Calculated properties

non-polar orthorhombic (Pbcn) HfO2 with Sr on 3.12% of the cation sites, compensating vacancies on 1.56% of the O sites and uncompensated vacancies on 1.56% of the O sites, stress-free, one quasi-random Hf31SrO62 cell
functional: r²SCAN+rVV10
remark: not checked against measurements
shortest edge length of the pseudo-cubic unit cell: 4.932 Å
intermediate pseudo-cubic cell parameter: 5.196 Å
longest pseudocubic lattice parameter: 5.667 Å

Ce-doped polar orthorhombic ZrO2 (Pca2₁) with Ce on 12.5% of cation sites, lattice-matched to the polar phase's (001) plane under -2% biaxial strain, own minimum-energy orientation, cation disorder from a single Zr28Ce4O64 SQS
functional: r²SCAN
remark: not checked against measurements
shortest edge length of the pseudo-cubic unit cell: 5.021 Å
intermediate pseudo-cubic cell parameter: 5.217 Å
longest pseudocubic lattice parameter: 5.348 Å

C-doped tetragonal (P42/nmc) Hf0.5Zr0.5O2 with C on 3.12% of anion sites and charge-compensating O vacancies on 3.12% of O sites, zero stress, one Hf16Zr16C2O60 special quasirandom structure (SQS)
functional: HSE
remark: not checked against measurements; the tetragonal cell is distorted, and is tetragonal only on average
shortest edge length of the pseudo-cubic unit cell: 5.092 Å
intermediate pseudo-cubic cell parameter: 5.095 Å
longest pseudocubic lattice parameter: 5.152 Å

P42/nmc Hf0.5Zr0.5O2 containing 6.25 cation% Gd, 3.12 cation% Si and compensating vacancies on 1.56% of O sites, zero stress, one Zr15Hf14Gd2SiO63 special quasirandom structure (SQS)
functional: HSE
remark: not checked against measurements
shortest edge length of the pseudo-cubic unit cell: 5.089 Å
intermediate pseudo-cubic cell parameter: 5.089 Å
longest pseudocubic lattice parameter: 5.174 Å

tetragonal (P42/nmc) Hf0.5Zr0.5O2 with Sn on 6.25% of the cation sites, clamped to the polar phase's (111) plane at -2% biaxial strain, in its own lowest orientation, one quasi-random Hf15Zr15Sn2O64 cell
functional: r²SCAN+rVV10
remark: not checked against measurements; the tetragonal cell is distorted, and is tetragonal only on average
shortest edge length of the pseudo-cubic unit cell: 5.102 Å
intermediate pseudo-cubic cell parameter: 5.105 Å
longest pseudocubic lattice parameter: 5.272 Å

polar orthorhombic (Pca21) ZrO2, clamped to the polar phase's (101) plane at -3% biaxial strain, in its own lowest orientation
functional: r²SCAN
remark: not checked against measurements
shortest edge length of the pseudo-cubic unit cell: 4.920 Å
intermediate pseudo-cubic cell parameter: 5.093 Å
longest pseudocubic lattice parameter: 5.286 Å

Tb-substituted Pbca ZrO2 (antipolar orthorhombic), Tb/(all cations) = 18.8%, compensating O vacancy site fraction = 4.69%, zero stress, one Zr26Tb6O61 special quasirandom structure (SQS)
functional: r²SCAN
remark: not checked against measurements; the antipolar phase is strongly distorted; a more distorted form of the stress-free antipolar phase is lower
shortest edge length of the pseudo-cubic unit cell: 5.119 Å
intermediate pseudo-cubic cell parameter: 5.181 Å
longest pseudocubic lattice parameter: 5.280 Å

Eu-substituted Pbca HfO2 (antipolar orthorhombic), Eu/(all cations) = 12.5%, compensating O vacancy site fraction = 3.12%, zero stress, one Hf28Eu4O62 special quasirandom structure (SQS)
functional: r²SCAN+rVV10
remark: not checked against measurements
shortest edge length of the pseudo-cubic unit cell: 5.053 Å
intermediate pseudo-cubic cell parameter: 5.121 Å
longest pseudocubic lattice parameter: 5.258 Å

monoclinic HfO2, space group P21/c, with Sr on 3.12% and Nb on 6.25% of cation sites, zero stress, one Hf29Nb2SrO64 special quasirandom structure (SQS)
functional: HSE
remark: not checked against measurements
shortest edge length of the pseudo-cubic unit cell: 5.134 Å
intermediate pseudo-cubic cell parameter: 5.182 Å
longest pseudocubic lattice parameter: 5.308 Å

monoclinic HfO2, space group P21/c, with Y on 12.5% and W on 6.25% of cation sites, zero stress, one Hf26Y4W2O64 special quasirandom structure (SQS)
functional: r²SCAN
remark: not checked against measurements
shortest edge length of the pseudo-cubic unit cell: 5.146 Å
intermediate pseudo-cubic cell parameter: 5.204 Å
longest pseudocubic lattice parameter: 5.320 Å

La-substituted Pbca HfO2 (antipolar orthorhombic), La/(all cations) = 6.25%, compensating O vacancy site fraction = 1.56%, lattice-matched to the polar phase's (001) plane under -1% biaxial strain, own minimum-energy orientation, cation disorder from a single Hf30La2O63 SQS
functional: r²SCAN
remark: not checked against measurements
shortest edge length of the pseudo-cubic unit cell: 5.006 Å
intermediate pseudo-cubic cell parameter: 5.130 Å
longest pseudocubic lattice parameter: 5.228 Å

P21/c ZrO2 with 6.25% of the cations replaced by Nd, charge-balanced by O vacancies at 1.56% site concentration, lattice-matched to the polar phase's (001) plane under -2% biaxial strain, own minimum-energy orientation, cation disorder from a single Zr30Nd2O63 SQS
functional: LDA
remark: not checked against measurements
shortest edge length of the pseudo-cubic unit cell: 4.938 Å
intermediate pseudo-cubic cell parameter: 5.129 Å
longest pseudocubic lattice parameter: 5.326 Å

tetragonal (P42/nmc) ZrO2 with Y on 12.5% of the cation sites and compensating vacancies on 3.12% of the O sites, clamped to the polar phase's (001) plane at 0% biaxial strain, in its own lowest orientation, one quasi-random Zr28Y4O62 cell
functional: r²SCAN+rVV10
remark: not checked against measurements; the tetragonal cell is distorted, and is tetragonal only on average
shortest edge length of the pseudo-cubic unit cell: 5.101 Å
intermediate pseudo-cubic cell parameter: 5.113 Å
longest pseudocubic lattice parameter: 5.283 Å

tetragonal (P42/nmc) ZrO2 co-doped with 6.25 at.% Ba and 12.5 at.% Ta (cation basis), zero stress, one Zr26Ta4Ba2O64 special quasirandom structure (SQS)
functional: r²SCAN
remark: not checked against measurements; the tetragonal cell is distorted, and is tetragonal only on average
shortest edge length of the pseudo-cubic unit cell: 5.163 Å
intermediate pseudo-cubic cell parameter: 5.194 Å
longest pseudocubic lattice parameter: 5.209 Å

polar orthorhombic (Pca21) Hf0.5Zr0.5O2 with Gd on 6.25% of the cation sites and compensating vacancies on 1.56% of the O sites, clamped to the polar phase's (001) plane at +2% biaxial strain, in its own lowest orientation, one quasi-random Hf15Zr15Gd2O63 cell
functional: GGA-PBEsol
remark: not checked against measurements
shortest edge length of the pseudo-cubic unit cell: 4.993 Å
intermediate pseudo-cubic cell parameter: 5.154 Å
longest pseudocubic lattice parameter: 5.364 Å

tetragonal (P42/nmc) ZrO2 with La on 6.25% of the cation sites, Sc on 6.25% of the cation sites and compensating vacancies on 3.12% of the O sites, stress-free, one quasi-random Zr28La2Sc2O62 cell
functional: r²SCAN
remark: not checked against measurements; the tetragonal cell is distorted, and is tetragonal only on average
shortest edge length of the pseudo-cubic unit cell: 5.133 Å
intermediate pseudo-cubic cell parameter: 5.134 Å
longest pseudocubic lattice parameter: 5.200 Å

monoclinic HfO2, space group P21/c, with Mg on 6.25% and Mo on 6.25% of cation sites, zero stress, one Hf28Mg2Mo2O64 special quasirandom structure (SQS)
functional: r²SCAN+rVV10
remark: not checked against measurements
shortest edge length of the pseudo-cubic unit cell: 5.072 Å
intermediate pseudo-cubic cell parameter: 5.162 Å
longest pseudocubic lattice parameter: 5.244 Å

antipolar orthorhombic (Pbca) Hf0.5Zr0.5O2 with La on 12.5% of the cation sites and compensating vacancies on 3.12% of the O sites, clamped to the polar phase's (001) plane at +2% biaxial strain, in its own lowest orientation, one quasi-random Hf14Zr14La4O62 cell
functional: GGA-PBEsol
remark: not checked against measurements
shortest edge length of the pseudo-cubic unit cell: 5.009 Å
intermediate pseudo-cubic cell parameter: 5.208 Å
longest pseudocubic lattice parameter: 5.384 Å

yttrium- and hydrogen-doped tetragonal ZrO2 (space group P42/nmc) with Y on 3.12% of the cation sites and H on 1.56% of the anion sites, zero stress, one Zr31YO63H special quasirandom structure (SQS)
functional: GGA-PBEsol
remark: not checked against measurements
shortest edge length of the pseudo-cubic unit cell: 5.075 Å
intermediate pseudo-cubic cell parameter: 5.075 Å
longest pseudocubic lattice parameter: 5.179 Å

Ba,Mo co-doped antipolar orthorhombic Pbca ZrO2 with 3.12% Ba and 3.12% Mo on the cation sites, zero stress, one Zr30BaMoO64 special quasirandom structure (SQS)
functional: LDA
remark: not checked against measurements
shortest edge length of the pseudo-cubic unit cell: 5.004 Å
intermediate pseudo-cubic cell parameter: 5.048 Å
longest pseudocubic lattice parameter: 5.224 Å

antipolar orthorhombic (Pbca) HfO2 with La on 12.5% of the cation sites and compensating vacancies on 3.12% of the O sites, with the dopants clustered on neighbouring sites, Hf28La4O62 cell at its equilibrium lattice parameters
functional: r²SCAN+rVV10
remark: not checked against measurements
shortest edge length of the pseudo-cubic unit cell: 5.064 Å
intermediate pseudo-cubic cell parameter: 5.153 Å
longest pseudocubic lattice parameter: 5.266 Å

antipolar orthorhombic (Pbca) HfO2 with Nd on 6.25% of the cation sites and compensating vacancies on 1.56% of the O sites, clamped to the polar phase's (111) plane at 0% biaxial strain, in its own lowest orientation, one quasi-random Hf30Nd2O63 cell
functional: LDA
remark: not checked against measurements
shortest edge length of the pseudo-cubic unit cell: 4.978 Å
intermediate pseudo-cubic cell parameter: 5.035 Å
longest pseudocubic lattice parameter: 5.200 Å

polar orthorhombic (Pca21) ZrO2 with Lu on 6.25% of the cation sites and compensating vacancies on 1.56% of the O sites, lattice-matched to the polar phase's (111) plane under 0% biaxial strain, own minimum-energy orientation, cation disorder from a single Zr30Lu2O63 SQS
functional: GGA-PBEsol
remark: not checked against measurements
shortest edge length of the pseudo-cubic unit cell: 5.060 Å
intermediate pseudo-cubic cell parameter: 5.101 Å
longest pseudocubic lattice parameter: 5.256 Å

polar orthorhombic (Pca21) Hf0.5Zr0.5O2 with Ba on 3.12% of the cation sites and compensating vacancies on 1.56% of the O sites, clamped to the polar phase's (111) plane at +1% biaxial strain, in its own lowest orientation, one quasi-random Zr16Hf15BaO63 cell
functional: r²SCAN+rVV10
remark: not checked against measurements
shortest edge length of the pseudo-cubic unit cell: 5.065 Å
intermediate pseudo-cubic cell parameter: 5.104 Å
longest pseudocubic lattice parameter: 5.294 Å